Calculated properties

formula	system	theory	remark	kB T² d ln k/dT for the reaction from the adsorbed state at 250 °C [eV]	log10 of the first-order rate constant for reaction of the adsorbed species, in s⁻¹, at 250 °C	lg(k_rev/s⁻¹), T = 250 °C	base-10 logarithm of the per-site forward rate in s⁻¹ at 250 °C, assuming no reverse reaction
amorphous WO3 with 4.1 OH per nm² (a model of tungsten's native oxide)	reaction MoO2(acac)2 → MoO2(acac)* + acac* (MoO2(acac)2 = bis(acetylacetonato)dioxomolybdenum), 1.46 nm² cell, gas at 10 Pa	transition-state theory on HSE06-D3(BJ)//r2SCAN+rVV10	r2SCAN+rVV10 missed its lab check on sticking probabilities; a higher saddle may lie on the way; an approximate top, which may be no true saddle; one patch of a glass that a learned potential made; with estimated vibrations	0.78	4.8	3.8	2.8